First-principles data

At the r2SCAN+SOC level, the (001) surface of VPt4Pd2 (C2/m) (12.2 Å film) (remark: doubtful: it includes the strain energy of another functional's geometry) shows a surface energy γ of 2.00 J/m^2. According to DFT-r2SCAN, a (101̄1) slab of Au₇Ag₆ (R3̄m) (13.9 Å slab) has a surface energy γ of 0.85 J/m^2. At the mBEEF level, the (11-20) surface of CaTlSbCl6 (P312) (3.5 Å film) (remark: doubtful: it includes the strain energy of another functional's geometry) shows a surface energy γ of 0.23 J/m^2. At the DFT-HSE06 level, the (100) surface of CaRh2Ge2 (I4/mmm) (6.2 Å film) (remark: doubtful: it includes the strain energy of another functional's geometry) shows a surface energy γ of 1.54 J/m^2. According to DFT-r2SCAN, the (11-20) surface of K2AgAuTe2 (P-6m2) (4.7 Å film) has a surface energy γ of 0.30 J/m^2. At the MACE-MPA-0 (machine-learned potential) level, a (110) slab of Ti₃Fe₂Pd (P4/mmm) (8.1 Å slab) shows a surface energy γ of 2.04 J/m^2. According to DFT-PBEsol, the (010) surface of Ba2GeO2S2 (P21/m) (6.1 Å film) has a surface energy γ of 0.34 J/m^2. According to DFT-PBEsol, a (110) slab of Y₅ScAl₄ (P4/mmm) (7.5 Å slab) has a surface energy γ of 1.26 J/m^2.